compound & method & E − E$_{initial}$ [eV] \\
\hline
Si: silicon with 3 O and 1 H added, in charge state +1, structure d46019 & r2SCAN & -0.88 \\
HfO2: monoclinic HfO2 with 1 N and 1 O added, in charge state −1, structure a0283b & r2SCAN & -2.48 \\